Simulation summary

Formula  System  Method  Remark  E_q − ½(E_(q−1) + E_(q+1)) (> 0: charge state q never stable) [eV]
amorphous InGaZnO4 of low density (5.24 g/cm³)  O vacancy holding one H (charge 0; as H on metal; the missing O was bonded to 2 Ga and 2 Zn; nearest metals Ga at 1.7 Å, Zn at 2.5 Å, Ga at 2.9 Å, In at 3.3 Å and Zn at 3.5 Å)  HSE06  not checked against measurements; a learned potential made the glass  0.45